Simulation summary

At the HSE06 level, MgZnV2F10 in C2 (remark: doubtful: it includes the strain energy of another functional's geometry) shows an energy of mixing from MgVF5 and ZnVF5 in the C2/c structure of -0.207 meV/atom.